First-principles data

crystal  space group  functional  remark  Weiss constant θ [K]
magnesium ferrite  Cmcm  r2SCAN meta-GGA  -  -571
Co2Ga2Sn  P-3m1  r2SCAN meta-GGA  The state that began with all its spins parallel has lost its moments, and lies 4.9 meV per spin above this order in r2SCAN, which is far less than parallel spins do in the model. So its spins don't follow the model, and none of these values can be relied on  -9.2